First-principles data

At the scalar-relativistic LDA level, an isolated neutral Na–Rh atom pair (vs. E$_{cm}$, classical scattering on the repulsive part of V(r), lowest state found) (remark: not checked against measurements) shows a momentum transfer cross-section σ$_{mt}$ at a collision energy of 100 eV of 3.29 Å², a momentum transfer cross-section σ$_{mt}$ at a collision energy of 300 eV of 1.96 Å², a momentum transfer cross-section σ$_{mt}$ at a collision energy of 1000 eV of 0.979 Å² and a momentum transfer cross-section σ$_{mt}$ at a collision energy of 3000 eV of 0.464 Å².
At the r²SCAN with spin–orbit coupling level, PdCu$_{4}$ (space group P4$_{2}$/m) (geometry optimized at the r²SCAN level) shows a ballistic-limit conductance per cross-sectional area, current crossing the (001) plane of 0.825 ×10¹⁵ S/m², a ballistic-limit conductance per cross-sectional area, current crossing the (100) plane of 0.729 ×10¹⁵ S/m², a ballistic-limit conductance per cross-sectional area, current crossing the (110) plane of 0.733 ×10¹⁵ S/m², a ballistic-limit conductance per cross-sectional area, current crossing the (101) plane of 0.755 ×10¹⁵ S/m² and a ballistic-limit conductance per cross-sectional area, current crossing the (111) plane of 0.734 ×10¹⁵ S/m².
At the scalar-relativistic r²SCAN level, an isolated pair of neutral C and Ar atoms (lowest electronic state found) shows an energy of the HOMO with the atoms 0.35 Å apart of -4.13 eV, an energy of the HOMO with the atoms 0.4 Å apart of -4.13 eV, an energy of the HOMO with the atoms 0.45 Å apart of -4.04 eV, an energy of the HOMO with the atoms 0.5 Å apart of -3.92 eV, an energy of the HOMO with the atoms 0.6 Å apart of -3.48 eV and an energy of the HOMO with the atoms 0.7 Å apart of -5.30 eV.
At the RPBE//rev-vdW-DF2 level, SiH$_{3}$* on Si-terminated t-WSi$_{2}$(112) (remark: the same calculation in rev-vdW-DF2 missed its lab check; some starts fell apart, so it may be short-lived) shows an energy of formation from SiH$_{4}$(g) and H$_{2}$(g) of -0.55 eV.
According to r²SCAN+rVV10//rev-vdW-DF2, atomic H adsorbed on Ru/Si-terminated CsCl-type RuSi(110) precovered with 1.2 dmbd per nm² (1.7 nm² cell, dmbd: 2,3-dimethylbutadiene) (remark: the same calculation in rev-vdW-DF2 missed its lab check on clean surfaces) has a ΔE$_{f}$ (vs. H$_{2}$(g)) of -0.38 eV.
According to rev-vdW-DF2, a bilayer of WSSe (S-W-Se from the bottom) sliding from AbA BcB to AbA CaC stacking (sites lettered from the bottom, anions in capitals) (remark: not checked against measurements) has a lattice constant (fixed at the monolayer value) of 3.234 angstrom, a Δ(V$_{vac}$,top − V$_{vac}$,bottom) of 117.5 mV and a switchable out-of-plane polarization P_2D (half the absolute change in dipole per area) of 0.520 pC/m.
According to r²SCAN+rVV10, SiCl4 adsorbed on amorphous Si$_{3}$N$_{4}$ with surface densities of 4.3 NH$_{2}$ and 4.3 NH per nm² (1.16 nm² of surface per supercell) (remark: includes a surface proton's move; one patch of a glass that a learned potential made; the slab has a lower form) has a change in the surface-normal dipole moment per cell on adsorption, positive if its positive end is on the vacuum side of -1.10 e Å, a ZPVE contribution to the adsorption energy of 0.08 eV and an entropy of adsorption in the harmonic approximation at 250 °C and 1 bar of -169 J/(mol K).
At the HSE06 on r²SCAN geometries level, an O atom (bonded to 1 In and 2 Ga; 3.96 Å from the defect) at interstitial H (charge -1; as a hydroxyl; nearest metals Ga at 2.3 Å, Ga at 2.5 Å, In at 2.7 Å, Ga at 2.9 Å and In at 3.1 Å) in a-In-Ga-O (cation ratio In:Ga = 1:2) (remark: such values missed their lab check; a learned potential made the glass; metals trap two of the electrons, and in HSE06 such forms are almost never as stable as charge +1) shows a C_Q (e²qQ/h) of ¹⁷O of 5.73 MHz.
According to HSE06 on r²SCAN geometries, an O atom (bonded to 2 In and 1 Zn; 3.89 Å from the defect) at interstitial H (charge -1; as a hydroxyl; nearest metals In at 2.4 Å, Zn at 2.6 Å, In at 2.8 Å, In at 2.8 Å and In at 3.1 Å) in amorphous In-Ga-Zn oxide (In:Ga:Zn = 4:1:1) (remark: such values missed their lab check; a learned potential made the glass; metals trap two of the electrons, and in HSE06 such forms are almost never as stable as charge +1; includes a lasting rearrangement of the glass) has a C_Q (e²qQ/h) of ¹⁷O of 4.61 MHz.
According to LDA on r²SCAN+rVV10 geometries, a shorted MIM structure with VN(001) plates and a (001)-oriented P4mm KNbO$_{3}$ insulator (17 cation planes thick, ending in NbO2, rock-salt VN strained to fit the film, abrupt single-domain model) (remark: the same calculation in HSE06 missed its lab check; sensitive to the k-mesh; carriers spilled into the film in r2SCAN+rVV10, so barriers and fields reflect a pinned band edge, not the interface) has an n-type SBH (polarization away from the interface) of -0.37 eV, an electron SBH at the interface on the head side of the polarization vector of -0.40 eV, a hole injection barrier at the electrode from which the polarization points away of 1.89 eV and a hole SBH at the interface on the head side of the polarization vector of 1.92 eV.
According to r²SCAN-D4//ωB97X-D3(BJ), the gas-phase dissociative ionization e⁻ + Se(SiMe3)2 → Se(SiMe3)⁺ + SiMe3 + 2 e⁻ (remark: not checked against measurements) has a 0 K thermochemical threshold energy of 11.79 eV.
At the optB86b-vdW on r²SCAN geometries level, interstitial Ru ($\mathrm{Ru_{i}}$) diffusion in TiC (space group Fm$\bar{3}$m) (remark: not checked against measurements) shows a barrier to long-range 3D migration of 1.24 eV and a solution energy at the highest saddle point, relative to bulk Ru of 8.97 eV.
According to one-shot HSE06 on r²SCAN+rVV10 orbitals and geometries, a substrate-free Hf$_{0.5}$Zr$_{0.5}$O$_{2}$ film 8 cation layers thick, cut parallel to the (101) plane of the tetragonal P42/nmc crystal (orientation given in the axes of a 3.6 × 3.6 × 5.2 Å cell, Hf planes alternating with Zr planes, 4 H$_{2}$O per surface, in-plane cell area 45 Å²) (remark: this method missed its lab check; sensitive to the arrangement of H; the k-mesh can miss a band edge) has an ionization energy from the bulk VBM averaged over both surfaces of 6.50 eV.
According to r²SCAN+rVV10, an isolated Cu adatom on one Co layer pseudomorphic with Ru(0001) (remark: not checked against measurements; a lower site may have been missed; the added element's arrangement is assumed) has an energy barrier for the exchange mechanism with a surface atom of 0.516 eV.
According to r2SCAN meta-GGA, an O atom (bonded to 2 In and 1 Ga; 3.93 Å from the defect) at interstitial H (charge +1; as a hydroxyl; nearest metals In at 2.6 Å, In at 2.7 Å, In at 2.7 Å, Zn at 2.7 Å and Zn at 3.6 Å) in low-density amorphous InGaZnO$_{4}$ (5.24 g/cm³) (remark: not checked against measurements; a learned potential made the glass; without the cell's charged background, about 0.2 eV higher per unit of positive charge; with the core hole its sign may differ) has an O 1s binding energy shift in the initial-state approximation, relative to the O mean in the pristine film of -0.45 eV and an initial-state contribution to the O 1s binding energy shift, referenced to the same atom with no defect present of 0.17 eV.
According to r²SCAN+rVV10, the reaction SiH2* → SiH* + H* (decomposition of an adsorbed fragment; the group's H moves to a surface Si atom that is two bonds from its site) bridging the two atoms of one dimer (Si and Si) on otherwise clean Si(001)-2×1, strained by −1.5% in its plane (2.29 nm² cell) (remark: the path was followed in a higher electronic state) has a zero-point energy correction to the reaction energy of -0.02 eV.